Calculated properties

Q: What does r²SCAN give for an H atom (neighbours Ga at 1.62 Å (which has 3 O), In at 2.14 Å (4 O); nearest O at 2.78 and 2.81 Å) at an O vacancy holding one H (charge 0; as H on metal; the missing O was bonded to 2 In and 1 Ga; nearest metals Ga at 1.7 Å, In at 2.3 Å, In at 3.3 Å, Ga at 3.5 Å and Zn at 3.7 Å) in a-InGaZnO4 model prepared by cooling at 270 K/ps (remark: a learned potential made the glass; this form is never the stable one in HSE06)?
A: The net s spin on the atom (in its PAW sphere) is 0.004 electrons.